| crystal | system | functional | remark | quadrupole coupling C_Q of ⁷¹Ga [MHz] |
|---|---|---|---|---|
| a-InGaZnO₄ obtained at a quenching rate of 3 K ps⁻¹ | Ga atom (bonded to 4 O; 3.22 Å from the defect) at interstitial H (charge -1; as a hydroxyl; nearest metals Zn at 2.5 Å, Zn at 2.6 Å, Ga at 2.7 Å, Zn at 2.8 Å and Ga at 3.2 Å) | HSE06 on r2SCAN geometries | such values missed their lab check; a learned potential made the glass; metals trap two of the electrons, and in HSE06 such forms are almost never as stable as charge +1; includes a lasting rearrangement of the glass; the sign means little, as η is near 1 | 8.6 |